[HSE06 hybrid DFT] Si, Bi-Pt pair (BiSi–PtSi), lowest-energy structure taken separately for each charge (remark: the spin is unsure; it may have changed its form): change in defect formation energy at -2% biaxial strain in the (001) plane, most favorable orientation, charge state +1, Fermi level at the VBM = 12 meV, E_form(ε = +1%) − E_form(ε = 0), uniaxial σ ∥ [110], q = +1, EF = EV, lowest-energy orientation = -118 meV